First-principles data

DFT (r2SCAN) gives MnFeCo₂Si₆ (Immm) a largest atomic magnetic moment of 1.31 μ_B, a μ_0M_s of 0.00 T, a magnitude of the spin polarization at the Fermi level of 0.00 % and an energy gain of the FM state over the most stable alternative spin configuration of -16 meV per magnetic atom. DFT (r2SCAN) predicts that CeTi₁₄Sn₄TcO₄₀ (P1̄) has a largest atomic magnetic moment of 1.65 μ_B and an energy gain of the FM state over the most stable alternative spin configuration of -2 meV per magnetic atom. DFT (r2SCAN) predicts that MnTi₄O₁₀ (I4₁/a) has a largest atomic magnetic moment of 2.46 μ_B, a μ_0M_s of 0.00 T and an energy gain of the FM state over the most stable alternative spin configuration of -3 meV per magnetic atom. DFT (r2SCAN) predicts that Ti₄O₃N (Pm3̄m) has a largest atomic magnetic moment of 0.71 μ_B, a μ_0M_s of 0.04 T, a magnitude of the spin polarization at the Fermi level of 1 % and an energy gain of the FM state over the most stable alternative spin configuration of -50.3 meV per magnetic atom. DFT (r2SCAN) predicts that Mn₃InC (Pm3̄m) (remark: the magnetic order is undecided) has a largest atomic magnetic moment of 3.20 μ_B, a μ_0M_s of 0.00 T, a magnitude of the spin polarization at the Fermi level of 0.00 % and an energy gain of the FM state over the most stable alternative spin configuration of -1 meV per magnetic atom. DFT (r2SCAN) predicts that Ca₇La₅Os₄O₂₄ (P1) (remark: the magnetic order is undecided) has a largest atomic magnetic moment of 1.37 μ_B, a μ_0M_s of 0.02 T and an energy gain of the FM state over the most stable alternative spin configuration of -9.3 meV per magnetic atom. DFT (r2SCAN) gives ScMg₂ (P4/nmm) (remark: the magnetic order is undecided) a largest atomic magnetic moment of 0.30 μ_B, a μ_0M_s of 0.07 T, a magnitude of the spin polarization at the Fermi level of 27 % and an energy gain of the FM state over the most stable alternative spin configuration of 0.0 meV per magnetic atom. DFT (r2SCAN) gives KGd(CO₃)₂ (C2/c) (remark: the magnetic order is undecided) a largest atomic magnetic moment of 6.87 μ_B, a μ_0M_s of 0.00 T and an energy gain of the FM state over the most stable alternative spin configuration of 0.0 meV per magnetic atom. DFT (r2SCAN) gives MoCoIr₂ (Cmcm) a largest atomic magnetic moment of 1.60 μ_B, a μ_0M_s of 0.00 T, a magnitude of the spin polarization at the Fermi level of 0.00 % and an energy gain of the FM state over the most stable alternative spin configuration of -54 meV per magnetic atom. r²SCANh predicts that Bi2MnO4 (P42/mbc) has a largest atomic magnetic moment of 4.20 μ_B, a μ_0M_s of 0.00 T and an energy gain of the FM state over the most stable alternative spin configuration of -20 meV per magnetic atom. r²SCAN+U predicts that CaFeTeO₆ (P312) (remark: the magnetic order is undecided) has a largest atomic magnetic moment of 3.39 μ_B, a μ_0M_s of 0.41 T and an energy gain of the FM state over the most stable alternative spin configuration of 0.0 meV per magnetic atom. DFT (r2SCAN) predicts that Sc₆Ti₂₁C₂₆ (R3̄m) (remark: the magnetic order is undecided) has a largest atomic magnetic moment of 0.04 μ_B, a μ_0M_s of 0.02 T and a magnitude of the spin polarization at the Fermi level of 2 %. DFT (r2SCAN) gives LiMg₅Ti₁₂O₃₀ (Amm2) (remark: the magnetic order is undecided) a largest atomic magnetic moment of 0.20 μ_B, a μ_0M_s of 0.02 T and an energy gain of the FM state over the most stable alternative spin configuration of 0.0 meV per magnetic atom. DFT (r2SCAN) predicts that Ta₂CoIr₃ (I4₁md) has a largest atomic magnetic moment of 1.12 μ_B, a μ_0M_s of 0.00 T, a magnitude of the spin polarization at the Fermi level of 0.00 % and an energy gain of the FM state over the most stable alternative spin configuration of -33 meV per magnetic atom. DFT (r2SCAN) gives Fe₄GeAs (P6̄2m) a largest atomic magnetic moment of 2.68 μ_B, a μ_0M_s of 1.24 T and a magnitude of the spin polarization at the Fermi level of 30 %. r²SCAN+rVV10 predicts that La5Au2Bi (I4/mcm) has a largest atomic magnetic moment of 0.11 μ_B, a μ_0M_s of 0.06 T, a magnitude of the spin polarization at the Fermi level of 15 % and an energy gain of the FM state over the most stable alternative spin configuration of 7 meV per magnetic atom. DFT (r2SCAN) gives Y₉Co₈Ga₇ (Pm) a largest atomic magnetic moment of 1.55 μ_B, a μ_0M_s of 0.01 T and a magnitude of the spin polarization at the Fermi level of 2 %. DFT (r2SCAN) predicts that Ag₂₀Bi₂RhThF₃₂ (I4̄2m) (remark: the magnetic order is undecided) has a largest atomic magnetic moment of 2.26 μ_B, a μ_0M_s of 0.04 T and an energy gain of the FM state over the most stable alternative spin configuration of 0.0 meV per magnetic atom. r²SCAN+rVV10 gives Cs₁₈O₄Te₃ (P2₁/m) (remark: the magnetic order is undecided) a largest atomic magnetic moment of 0.03 μ_B, a μ_0M_s of 0.02 T and a magnitude of the spin polarization at the Fermi level of 17 %. r²SCAN+rVV10 gives BaNb₃Te₃ (P2₁/m) (remark: the magnetic order is undecided) a largest atomic magnetic moment of 0.27 μ_B, a μ_0M_s of 0.00 T, a magnitude of the spin polarization at the Fermi level of 0.00 % and an energy gain of the FM state over the most stable alternative spin configuration of -3 meV per magnetic atom. DFT (r2SCAN) gives VCoP (Pnma) a largest atomic magnetic moment of 1.23 μ_B, a μ_0M_s of 0.00 T, a magnitude of the spin polarization at the Fermi level of 0.00 % and an energy gain of the FM state over the most stable alternative spin configuration of -33 meV per magnetic atom. DFT-PBEsol gives hollandite-type KMn₄O₈ a largest atomic magnetic moment of 2.12 μ_B, a μ_0M_s of 0.00 T, a magnitude of the spin polarization at the Fermi level of 0.00 % and an energy gain of the FM state over the most stable alternative spin configuration of -86 meV per magnetic atom. r²SCAN+rVV10 gives SnVO₄ (Cmmm) a largest atomic magnetic moment of 0.81 μ_B, a μ_0M_s of 0.18 T and an energy gain of the FM state over the most stable alternative spin configuration of 2 meV per magnetic atom. DFT (r2SCAN) predicts that Fe18CoGa4Te4 (P4/mmm) has a largest atomic magnetic moment of 2.90 μ_B, a μ_0M_s of 1.46 T, a magnitude of the spin polarization at the Fermi level of 22 % and an energy gain of the FM state over the most stable alternative spin configuration of 42 meV per magnetic atom.